1. In_Hf near the a-HfO₂/a-InGa₃Zn₂O₈ interface, 1.4 Å into the amorphous HfO2 from interface 2, at a site bonded to 6 O: r²SCAN (remark: one site in one model; shallow levels aren't counted) thermodynamically stable charge state with EF at the valence band maximum of amorphous InGa₃Zn₂O₈ 0.00 e, equilibrium charge state at EF = EC in a-InGa₃Zn₂O₈ -1 e